Simulation summary

## CH6GeI3N3 [P21/c, no. 14]
r2SCAN+rVV10 results
4s-projected electron count per Ge site in the occupied bands: 2.0
barycentre of the filled part of the Ge 4s band referenced to the valence band edge Ev: -6.47 eV
4p-projected electron count per Ge site in the occupied bands: 1.6
barycentre of the filled part of the Ge 4p band referenced to the valence band edge Ev: -2.94 eV
2p-projected electron count per C site in the occupied bands: 1.8
barycentre of the filled part of the C 2p band referenced to the valence band edge Ev: -7.77 eV

## NbInO4 [Cmcm, no. 63]
r2SCAN results
2p-projected electron count per O site in the occupied bands: 4.8
barycentre of the filled part of the O 2p band referenced to the valence band edge Ev: -1.92 eV

## Y6SnGe2S3 [C2/m]
r2SCAN results
4s-projected electron count per Ge site in the occupied bands: 1.4
normalized first moment of the occupied Ge 4s projected density of states about EF: -7.95 eV
4p-projected electron count per Ge site in the occupied bands: 3.2
normalized first moment of the occupied Ge 4p projected density of states about EF: -1.53 eV
3p-projected electron count per S site in the occupied bands: 4.7
normalized first moment of the occupied S 3p projected density of states about EF: -4.56 eV

## MoRb2CsCl6 [Pmmn, no. 59]
r2SCAN+U+rVV10 results
3p-projected electron count per Cl site in the occupied bands: 5.6
barycentre of the filled part of the Cl 3p band referenced to the valence band edge Ev: -2.02 eV

## AlCr2C MAX phase [P63/mmc, no. 194]
r2SCAN results
3d-projected electron count per Cr site in the occupied bands: 5.1
normalized first moment of the occupied Cr 3d projected density of states about EF: -2.60 eV
3p-projected electron count per Al site in the occupied bands: 2.2
normalized first moment of the occupied Al 3p projected density of states about EF: -3.77 eV
2p-projected electron count per C site in the occupied bands: 3.2
normalized first moment of the occupied C 2p projected density of states about EF: -4.96 eV

## AlHf3B4 [Pmmm, no. 47]
r2SCAN results
5d-projected electron count per Hf site in the occupied bands: 3.1
normalized first moment of the occupied Hf 5d projected density of states about EF: -3.60 eV
3p-projected electron count per Al site in the occupied bands: 2.1
normalized first moment of the occupied Al 3p projected density of states about EF: -3.90 eV
2p-projected electron count per B site in the occupied bands: 2.5
normalized first moment of the occupied B 2p projected density of states about EF: -4.85 eV

## N2O3 [P212121, no. 19]
r2SCAN+rVV10 results
2p-projected electron count per N site in the occupied bands: 2.4
barycentre of the filled part of the N 2p band referenced to the valence band edge Ev: -7.25 eV
2p-projected electron count per O site in the occupied bands: 4.1
barycentre of the filled part of the O 2p band referenced to the valence band edge Ev: -5.25 eV

## CuIr3La2Si4 [P-4m2, no. 115]
r2SCAN results
5d-projected electron count per La site in the occupied bands: 2.3
normalized first moment of the occupied La 5d projected density of states about EF: -2.92 eV
4f-projected electron count per La site in the occupied bands: 0.2
normalized first moment of the occupied La 4f projected density of states about EF: -2.09 eV
5d-projected electron count per Ir site in the occupied bands: 8.1
normalized first moment of the occupied Ir 5d projected density of states about EF: -3.14 eV

## PaSr2Tl3Te6 [C2/m, no. 12]
r2SCAN+rVV10 results
5s-projected electron count per Te site in the occupied bands: 1.7
barycentre of the filled part of the Te 5s band referenced to the valence band edge Ev: -10.29 eV
5p-projected electron count per Te site in the occupied bands: 4.6
barycentre of the filled part of the Te 5p band referenced to the valence band edge Ev: -1.76 eV

## Sc2ZnSn2 [P4/mbm]
r2SCAN results
3d-projected electron count per Sc site in the occupied bands: 2.0
normalized first moment of the occupied Sc 3d projected density of states about EF: -1.75 eV
3d-projected electron count per Zn site in the occupied bands: 10
normalized first moment of the occupied Zn 3d projected density of states about EF: -7.74 eV
5s-projected electron count per Sn site in the occupied bands: 1.4
normalized first moment of the occupied Sn 5s projected density of states about EF: -8.15 eV

## Pb4SeS3 [Cmmm, no. 65]
r2SCAN+rVV10 results
6s-projected electron count per Pb site in the occupied bands: 1.9
barycentre of the filled part of the Pb 6s band referenced to the valence band edge Ev: -7.52 eV
6p-projected electron count per Pb site in the occupied bands: 1.5
4p-projected electron count per Se site in the occupied bands: 4.6
barycentre of the filled part of the Se 4p band referenced to the valence band edge Ev: -2.64 eV
3p-projected electron count per S site in the occupied bands: 4.7

## Ag3CaBa2Sb4 [P-4m2, no. 115]
r2SCAN+rVV10 results
5p-projected electron count per Sb site in the occupied bands: 4.3
normalized first moment of the occupied Sb 5p projected density of states about EF: -2.47 eV

## AlCuPt2La [I-4m2, no. 119]
r2SCAN results
5d-projected electron count per La site in the occupied bands: 2.1
normalized first moment of the occupied La 5d projected density of states about EF: -3.04 eV
4f-projected electron count per La site in the occupied bands: 0.2
normalized first moment of the occupied La 4f projected density of states about EF: -2.43 eV
5d-projected electron count per Pt site in the occupied bands: 9.1
normalized first moment of the occupied Pt 5d projected density of states about EF: -3.65 eV

## La6Al2CO [Fm-3m]
r2SCAN results
2p-projected electron count per C site in the occupied bands: 3.0
normalized first moment of the occupied C 2p projected density of states about EF: -1.79 eV
2p-projected electron count per O site in the occupied bands: 4.7
normalized first moment of the occupied O 2p projected density of states about EF: -5.02 eV

## TaSe3 [P21/m, no. 11]
r2SCAN+rVV10 results
5d-projected electron count per Ta site in the occupied bands: 3.8
4p-projected electron count per Se site in the occupied bands: 4.3
normalized first moment of the occupied Se 4p projected density of states about EF: -4.13 eV

## Fe3CeB2 [Cmmm, no. 65]
r2SCAN results
5d-projected electron count per Ce site in the occupied bands: 2.7
normalized first moment of the occupied Ce 5d projected density of states about EF: -2.88 eV
4f-projected electron count per Ce site in the occupied bands: 1.1
normalized first moment of the occupied Ce 4f projected density of states about EF: -0.99 eV
3d-projected electron count per Fe site in the occupied bands: 6.7
normalized first moment of the occupied Fe 3d projected density of states about EF: -2.44 eV